{"compound": "PbO2", "space_group": "Fm-3m", "system": "at 4.5 GPa", "method": "DFT (PBEsol)", "density of states within about 0.2 eV of the Fermi level [states/eV per atom]": 0.255, "mean Fermi velocity [10⁵ m/s]": 2.217}
{"compound": "intermetallic Ti3Co5", "space_group": "Cmmm", "method": "BEEF-vdW", "density of states within about 0.2 eV of the Fermi level [states/eV per atom]": 0.619, "spin polarisation near the Fermi level [%]": -18.30, "largest spin moment on one atom [μB]": 0.548}
{"compound": "NiPt2", "space_group": "Cmmm", "method": "AM05", "density of states within about 0.2 eV of the Fermi level [states/eV per atom]": 1.710, "spin polarisation near the Fermi level [%]": -41.64, "largest spin moment on one atom [μB]": 0.714}
{"compound": "TiWCu2Rh2", "space_group": "Imm2", "method": "hybrid DFT (HSE06)", "density of states within about 0.2 eV of the Fermi level [states/eV per atom]": 0.696}